According to DFT (PBEsol), the (100) surface of BaPtSi$_{3}$ [I4mm, no. 107] (8.8 Å film) has a surface energy σ of 0.99 J m-2.
At the DFT (PBEsol) level, Al₄As₆GaIn [C222, orthorhombic] shows a ΔH$_{f}$ of -0.37 eV atom⁻¹.
At the DFT (r2SCAN) level, Ti$_{2}$S$_{3}$Se [Cm, no. 8] (remark: doubtful) shows a DOS within ~0.2 eV of E$_{F}$ of 0.180 states/eV per atom.
At the DFT (PBEsol) level, a (110) film of SiO2 (about 12 Å thick, with S for the outermost O) shows an ionization potential of 6.90 eV.
At the DFT (PBEsol) level, the (11-20) surface of MoN [P63/mmc] (5.7 Å film) shows a ⟨d$_{NN}$⟩ of 2.067 angstrom, a height difference between the highest and lowest nuclei in the film of 4.084 angstrom and a shortest interatomic contact of 2.052 angstrom.
At the SCAN level, the (001) surface of cassiterite (SnO$_{2}$) (8.0 Å film) (remark: doubtful: it includes the strain energy of another functional's geometry) shows a surface energy σ of 2.27 J m-2.
According to DFT (PBE), the (010) surface of InSb [Pmmn, no. 59] (9.0 Å film) has a vacuum work function of 4.37 eV. As measured, InSb (zincblende, F-43m) has a work function of 4.8 eV (300 K).
According to hybrid DFT (HSE06), a $\mathrm{Zn_{Fe}}$ center in HFeO$_{2}$ [Pmn2$_{1}$, no. 31] (1 in 8) has a net spin magnetisation per cell of 8 μ_B and a largest local spin magnetic moment μ$_{spin}$ of 1.884 μ_B.